Simulation summary

r2SCAN+rVV10 shifted to the HSE06 gap gives BaCeBr6 (Cc) a RI at 589 nm (34° from the c axis) of 2.06, a n (λ = 589 nm, E at 23° to a) of 2.09 and a refractive index n along [010] at λ = 589 nm of 2.12.

r2SCAN shifted to the HSE06 gap predicts that calcium pyrotantalate (Cmcm) has a refractive index along the a axis at 589 nm of 2.03, a refractive index n along [010] at λ = 589 nm of 2.02 and a refractive index n<sub>c</sub> at 589 nm of 2.05.

r2SCAN+rVV10 shifted to the HSE06 gap gives rubidium phosphide (Rb<sub>4</sub>P<sub>3</sub>) (Cmcm) a refractive index along the a axis at 589 nm of 1.83, a refractive index n along [010] at λ = 589 nm of 2.42 and a refractive index n<sub>c</sub> at 589 nm of 3.47.

r2SCAN+rVV10 shifted to the HSE06 gap predicts that Y<sub>3</sub>Rb<sub>4</sub>SbS<sub>8</sub> (R-3m) has a RI at 589 nm (polarization ⊥ c) of 2.59 and a refractive index n<sub>c</sub> at 589 nm of 2.35.

r2SCAN shifted to the HSE06 gap with spin–orbit coupling gives potassium thallium bromide (K<sub>3</sub>TlBr<sub>4</sub>) (I4/mmm) a RI at 589 nm (polarization ⊥ c) of 1.88 and a refractive index n<sub>c</sub> at 589 nm of 1.82.

r2SCAN+U shifted to the HSE06 gap gives barium manganese titanium oxide (BaMn<sub>2</sub>Ti<sub>2</sub>O<sub>7</sub>) (Imm2) a refractive index along the a axis at 589 nm of 2.16, a refractive index n along [010] at λ = 589 nm of 2.10 and a refractive index n<sub>c</sub> at 589 nm of 2.11.

r2SCAN shifted to the HSE06 gap gives lanthanum platinum oxide (LaPtO<sub>3</sub>) (Pbcm) a refractive index along the a axis at 589 nm of 2.11, a refractive index n along [010] at λ = 589 nm of 1.84 and a refractive index n<sub>c</sub> at 589 nm of 0.57.

r2SCAN shifted to the HSE06 gap gives cesium indium sulfide (CsIn<sub>5</sub>S<sub>8</sub>) (C2/m) a n (λ = 589 nm, E at 35° to a) of 2.70, a refractive index n along [010] at λ = 589 nm of 2.71 and a RI at 589 nm (22° from the c axis) of 2.75.